r2SCAN+SOC predicts that orthorhombic TiNbCN in Pmm2 has a formation energy from the elements of -0.82 eV per atom. r2SCAN meta-GGA predicts that trigonal GaAlNP in P3m1 has a formation energy from the elements of -0.51 eV per atom. r2SCAN meta-GGA predicts that trigonal Zr₂S₂SeTe in P3m1 (remark: doubtful: it includes the strain energy of another functional's geometry) has a formation energy from the elements of -1.54 eV per atom. HSE06 hybrid DFT predicts that monoclinic Na₂Cu₂ZrO₄ in C2/m has a formation energy from the elements of -1.83 eV per atom. r2SCAN+D4 predicts that monoclinic In₃GaPSb₃ in Pm (remark: doubtful: it includes the strain energy of another functional's geometry) has a formation energy from the elements of -0.20 eV per atom. r2SCAN meta-GGA gives cubic CaCd₂La in Fm3̄m a formation energy from the elements of -0.43 eV per atom. r2SCAN meta-GGA gives Mo2BC in Amm2 a formation energy from the elements of 0.08 eV per atom. HSE06 hybrid DFT gives tetragonal TaIr₂Cu in I4/mmm a formation energy from the elements of -0.56 eV per atom. MS0 gives tetragonal Ba₂IrZnN in P4/mmm a formation energy from the elements of -0.35 eV per atom. r2SCAN+rVV10 predicts that Mg6NPBi2 in Fm-3m has a formation energy from the elements of -0.59 eV per atom. DFT (PBEsol) predicts that orthorhombic Cd₂MgS₂Se in Imm2 has a formation energy from the elements of -0.85 eV per atom. DFT-LDA predicts that orthorhombic HgZnS₂ in Pna2₁ (remark: doubtful: it includes the strain energy of another functional's geometry) has a formation energy from the elements of -0.55 eV per atom. DFT-LDA predicts that monoclinic Rb₂AgTlI₄ in P2/m has a formation energy from the elements of -1.13 eV per atom. r2SCAN meta-GGA predicts that cubic Sr₄In₆O₁₂Te in I4̄3m has a formation energy from the elements of -2.01 eV per atom. PBEsol+D3(BJ) gives rhombohedral Cd₄ZnTe₅ in R3m a formation energy from the elements of -0.27 eV per atom. DFT-LDA predicts that tetragonal LaRh₂Si₂C in I4/mmm has a formation energy from the elements of -0.83 eV per atom. DFT (PBEsol) predicts that tetragonal ZrRuNiSi₂ in I4̄m2 has a formation energy from the elements of -0.84 eV per atom. HSE06 hybrid DFT gives tetragonal ZrAu₂ in I4/mmm a formation energy from the elements of -0.61 eV per atom. DFT (PBEsol) predicts that Ti2Ag2Cu2InAl in P-4m2 has a formation energy from the elements of -0.12 eV per atom. vdW-DF-cx gives ScAs3Se6 in R3m a formation energy from the elements of -0.52 eV per atom. r2SCAN meta-GGA gives tetragonal CsLiWO₄ (cesium lithium tungstate) in I4̄ a formation energy from the elements of -2.43 eV per atom. WC gives tetragonal AgLiIn₂Se₄ in I4̄ a formation energy from the elements of -0.60 eV per atom. SevenNet-0 (machine-learned potential) predicts that tetragonal BaAu₂GaGe in I4̄m2 has a formation energy from the elements of -0.57 eV per atom. r2SCAN+rVV10 predicts that trigonal Au₂In₂Sb in P3̄m1 has a formation energy from the elements of -0.11 eV per atom. r2SCAN+D3(BJ)-ATM gives rhombohedral NbBTe in R3̄m a formation energy from the elements of -0.63 eV per atom. vdW-DF2 predicts that orthorhombic Ti₃WO₈ in Immm (remark: doubtful: it includes the strain energy of another functional's geometry) has a formation energy from the elements of -3.13 eV per atom. DFT-LDA predicts that monoclinic Al₄NPSb₂ in Pm (remark: doubtful: it includes the strain energy of another functional's geometry) has a formation energy from the elements of -0.39 eV per atom. Experimentally, AuSn2 (ε, Pbca) has a formation enthalpy of -42.43 kJ/mol (273 K). HSE06 hybrid DFT gives AuSn2 in Fm-3m a formation energy from the elements of -0.05 eV per atom. r2SCAN+D4 predicts that monoclinic Ga₃TeSe₂ in Cm (remark: doubtful: it includes the strain energy of another functional's geometry) has a formation energy from the elements of -0.58 eV per atom. r2SCAN+D3(BJ) gives In3As2Sb in P3m1 (remark: doubtful: it includes the strain energy of another functional's geometry) a formation energy from the elements of -0.29 eV per atom. RPA@r2SCAN predicts that orthorhombic TiNbSi₂ in Immm (remark: doubtful: it includes the strain energy of another functional's geometry) has a formation energy from the elements of -0.40 eV per atom. DFT (PBEsol) predicts that trigonal ScTlGeCl₆ in P312 has a formation energy from the elements of -1.50 eV per atom.